clean TiN (100) facet, reaction RuCp2 → C10H9Ru* + H* (by C-H scission, on the surface's metal atoms; RuCp2 = bis(cyclopentadienyl)ruthenium), cell footprint 1.16 nm², gas pressure set to 10 Pa | transition-state theory on rev-vdW-DF2//r²SCAN+rVV10 (remark: this method missed its lab check on sticking probabilities) | kB T² d ln k/dT for the reaction from the adsorbed state at 250 °C 1.29 eV | log10(k/s⁻¹) from the adsorbed state at 250 °C 0.0 | base-10 logarithm of the reactive sticking coefficient, 250 °C -11.1
dissociation of adsorbed O₃ into adsorbed O₂ and O on Pt(111) | optB88-vdW//rev-vdW-DF2 (remark: the same calculation in rev-vdW-DF2 missed its lab check; it probably has a faster way to split) | activation energy from the adsorbed reactant 0.09 eV | transition-state level on the energy profile, with the gas-phase reactant as zero -1.84 eV